| compound | symmetry | case | functional | least vertical distance from the electrons' band to the next, near its edge, in HSE06, up to 5 eV [eV] |
|---|---|---|---|---|
| SbO(AsO<sub>4</sub>) | P2<sub>1</sub>2<sub>1</sub>2<sub>1</sub>, no. 19 | carriers: electrons | HSE06 | 1.81 |
| CdRe<sub>2</sub>O<sub>8</sub> | Pa-3, no. 205 | carriers: electrons | HSE06 | 0.00 |
| ZnGeO<sub>3</sub> | C2/c, no. 15 | carriers: electrons | HSE06 | 2.28 |
| Sc4Sn3O12 | P-1 | carriers: electrons | HSE06 | 1.31 |
| stillwellite-type BaBAsO<sub>5</sub> | - | carriers: electrons | HSE06 | 1.45 |
| sanbornite (BaSi<sub>2</sub>O<sub>5</sub>) | - | carriers: electrons | HSE06 | 0.79 |
| HfTe3O8 | Ia-3 | carriers: electrons | HSE06 | 0.10 |
| BeSiN<sub>2</sub> | Pmc2<sub>1</sub>, no. 26 | - | HSE06 | 2.17 |